Computed values

Randomly placed Re atoms on Ti sites in TiSi2 [Fddd] (2.9 per 100 lattice sites, or 9% of the Ti sites) was studied in PBEsol, where its typical Re–Re NN distance equals 4.42 Å, its typical dNN(Re→Ti) equals 3.16 Å, its typical dNN(Re→Si) equals 2.53 Å, its typical Ti–Ti NN distance equals 3.16 Å, its typical dNN(Ti→Si) equals 2.52 Å and its typical Si–Si NN distance equals 2.50 Å.